r2SCAN+rVV10 run on isolated slab with 6 metal-atom layers built from bulk P21/c HfO2 in the (100) orientation, oxygen replaced with nitrogen on both faces, 1 × (3 out, 2 in) per face per 27 Å² cell (remark: not checked against measurements) finished: layer-averaged bond length for cation layer 1 (layer 1 outermost, both faces averaged) = 2.041 Å, layer-averaged bond length for cation layer 2 (layer 1 outermost, both faces averaged) = 2.140 Å, layer-averaged bond length for cation layer 3 (layer 1 outermost, both faces averaged) = 2.126 Å